* Nb at the Σ13 (510)[001] symmetric tilt grain boundary in bcc Mo, substituting on the most compressed Mo site, one solute atom per 0.76 nm²: r2SCAN meta-GGA (remark: this method missed its lab check) segregation energy from substitutional solution in bulk molybdenum (negative when the solute is bound) 0.28 eV